crystal  system  method  remark  contrib. of named motion to band [%]
ZB ZnS(110) at a coverage of 1 H2S per top-layer Zn (2/3 as H2S*, 1/3 as SH* + H*)  band of the torsion of SH bonded to Zn (mixed with the torsion of SH2 bonded to Zn; one mode per cell) at the reacting site before the step S-H* + HfCl4 → S-HfCl3* + HCl, 1.2 nm² surface cell  r2SCAN+rVV10  less sure, as it couples to atoms that were held  76
a-InGaZnO4 surface at a coverage of 6.9 OH/nm²  band of the symmetric Si-Cl stretch of Cl bonded to Si (mixed with the skeletal bend at Si bonded to Cl, two O and Si; one mode per cell) at the reacting site after the step O-H* + O-Si(SiCl3)Cl2* → (O)2Si(SiCl3)Cl* + HCl (earlier: Si2Cl6 binds at O-H and loses Cl as HCl; SiCl3 = trichlorosilyl), 1.2 nm² surface cell  r2SCAN+rVV10  one small patch, and a learned potential made the glass; the product may have lower forms; less sure, as it couples to atoms that were held  45
(2×1)-reconstructed Si0.5Ge0.5(100) surface with each dimer atom capped by a single H  band of the wag of CH2 bonded to C and N (3 modes per cell) at the reacting site after the step Si-H* + Hf(NEtMe)4 → Si-Hf(NEtMe)3* + HNEtMe, 1.2 nm² surface cell  r2SCAN+rVV10  one random arrangement of the alloy; the product may have lower forms  70
SiO2(101) (α-cristobalite, 4.9 single silanols/nm²)  band of the bend of OH bonded to Ru and Si (one mode per cell) at the reacting site after the step O-H* + RuCp2 → O-Ru(C5H5)* + CpH, 1.6 nm² surface cell  r2SCAN+rVV10  the product may have lower forms  78
pristine W(110) slab  band of the rock of CH2 bonded to C and S (mixed with the rock of CH3 bonded to C; one mode per cell) at the reacting site after the step EtSH → SEt* + H* (EtSH dissociates at a bond to H), 1.1 nm² surface cell  r2SCAN+rVV10  the product may have lower forms  68
OH-terminated monoclinic ZrO2(-111) (4.5 bridging OH nm⁻²)  band of the Hf-O stretch of O bonded to Hf and three Zr (mixed with the Zr-O stretch of O bonded to Hf and three Zr; Zr-O stretch of O bonded to Hf and Zr; one mode per cell) at the reacting site before the step O-HfCl3* + H2O → O-HfCl2(OH)* + HCl (earlier: HfCl4 binds at O-H and loses Cl as HCl), 1.3 nm² surface cell  r2SCAN+rVV10  less sure, as it couples to atoms that were held  41
hydroxylated α-Al2O3(0001) (15.3 bridging OH/nm²)  band of the bend of CH bonded to two C and Ru (mixed with the C-C stretch of CH bonded to two C and Ru; the 2nd highest in wavenumber of 5 such; 2 modes per cell) at the reacting site after the step O-H* + Ru(EtCp)2 → O-Ru(EtCp)* + EtCpH, 1.4 nm² surface cell  r2SCAN+rVV10  the product may have lower forms  46
hydrogen-terminated silicon (100)-(2×1) with one hydrogen atom at each end of every dimer  band of the skeletal bend at Mo bonded to three N and Si (mixed with the skeletal bend at C bonded to three C and N; the higher in wavenumber of 2 such; 2 modes per cell) at the reacting site after the step Si-H* + Mo(NtBu)2(NMe2)2 → Si-Mo(NtBu)2(NMe2)* + HNMe2, 1.2 nm² surface cell  r2SCAN+rVV10  the product may have lower forms  36